DFT results

compound; system; method; remark; Al 2p3/2 binding energy (referenced to the vacuum level of the adsorbate-free surface, calibrated to one measured line) [eV]
clean α-Al₂O₃(0001); "surface Al atom (bonded to 3 O, and to N of the adsorbate; 0.3 Å above the adsorbate-free surface's top heavy atom) beside intact adsorbed SiH2(NEt2)2, 0.73 nm⁻² coverage"; r²SCAN ΔSCF on r²SCAN+rVV10 geometries; "its lab check passed, but had no case like this; partly dissociated, with a bond stretched by over 18%; its calibration, in a metal, may not carry over"; 77.81